| Crystal | Case | Functional | Remark | Result |
|---|---|---|---|---|
| Ir(C2H4)2Cp adsorbed on Ir(100) | - | rev-vdW-DF2 | this method missed its lab check on binding energies | adsorption free energy in the harmonic approximation at 200 °C and 10 Pa -0.29 eV; adsorption free energy in the harmonic approximation at 300 °C and 10 Pa -0.02 eV; adsorption free energy in the harmonic approximation at 400 °C and 10 Pa 0.25 eV |
| RuO(EtCp) adsorbed on Ru(10-15) precovered with 11.8 O per nm² | lateral cell area: 1.35 nm² | rev-vdW-DF2 | the layer rearranges into a higher form than its reference, and a lower one may exist; the search may have missed a lower arrangement of the layer | nearest-neighbour distance from adsorbate Ru to surface Ru 2.82 Å; shortest O-Ru distance (adsorbate O, surface Ru) 1.97 Å; r_max(C–C), adsorbate-internal bonds 1.54 Å; max. Ru-C bond length (adsorbate) 2.32 Å; length of the Ru–O bond in the adsorbed state 1.94 Å |
| the reaction HCl* + O* → OH* + Cl* on Al/Ru-terminated RuAl(110) | - | harmonic transition-state theory on optB88-vdW//rev-vdW-DF2 | the same calculation in rev-vdW-DF2 missed its lab check on barriers | lg(kf/s⁻¹) at 200 °C, site-normalised, unit coverages 12.8; lg(kf/s⁻¹) at 300 °C, site-normalised, unit coverages 12.7; lg(kf/s⁻¹) at 400 °C, site-normalised, unit coverages 12.7; log10 of the reverse rate constant in s⁻¹ at 300 °C, per site at unit coverages 5.0 |
| Si(111) with every top Si atom bearing a single H | etch step (*Si)GeBr3 + Br(g) → *Si• + GeBr4(g) (Br• breaking the last Ge-Si back bond, from the Ge side), A = 1.15 nm² per surface cell | r²SCAN+rVV10 | this method missed its lab check on barriers; a barrierless path may exist; semilocal DFT tends to lower or remove radicals' barriers; without the halogen atom's spin-orbit coupling | TS energy relative to separated reactants 0.11 eV |
| gas-phase reaction SiHCl3 + PH3 → PH2SiCl3 + H2 | - | ωB97X-D3(BJ) | - | newly formed Si–P bond distance in product 1 2.21 Å; MBO of the newly formed Si–P bond in product 1 1.11; Hirshfeld atomic charge of silicon in product 1 0.29 e; internuclear distance R(H–H) of the bond created in the second product 0.76 Å; Mayer bond index for the second product's new H-H bond 1.00 |
| amorphous In-Ga-Zn-O (In:Ga:Zn = 3:1:2) | O atom (bonded to 2 In and 2 Zn; 2.78 Å from the defect) at an O vacancy with one H 4.0 Å away (charge -1; as H on metal; the missing O was bonded to 2 In and 2 Zn; the metals nearest to the vacant site are In at 1.3 Å, In at 1.7 Å, In at 2.8 Å, Zn at 3.8 Å and Ga at 3.8 Å) | r²SCAN | such values missed their lab check; a learned potential made the glass; metals trap two of the electrons, and in HSE06 such forms are almost never as stable as charge +1 | ¹⁷O NMR quadrupolar coupling parameter C_Q 0.78 MHz; quadrupolar asymmetry parameter ηQ 0.79 |
| amorphous Ga-Zn mixed oxide with a molar Ga-to-Zn ratio of 1:2 | O atom (neighbours Ga at 1.85 Å (which has 4 O), Zn at 1.90 Å (4 O), Zn at 1.97 Å (4 O); 3.88 Å from the defect) at interstitial H (charge -1; as H on metal; nearest metals Ga at 1.6 Å, Ga at 2.4 Å, Zn at 3.0 Å, Zn at 3.2 Å and Zn at 3.3 Å) | HSE06 on r²SCAN geometries | such values missed their lab check; a learned potential made the glass; usually not the lowest form at this charge; includes a lasting rearrangement of the glass | ¹⁷O NMR quadrupolar coupling parameter C_Q -6.48 MHz; quadrupolar asymmetry parameter ηQ 0.74 |
| aqueous-phase Si–H bond breaking induced by the NH2O⁻ ion in the Si native-oxide model cluster Si(OSiH3)2(SiH3)–H | explicit solvation by 3 further H2O, 1 mol dm⁻³ etchant, by an associative mechanism | ωB97M-V/SMD//B3LYP-D4 | this method missed its lab check; no saddle was found, so a constrained structure stands in for it | electronic energy of the first saddle point (Si–O bond formation) measured from the separated reactants -30.2 kJ mol⁻¹ |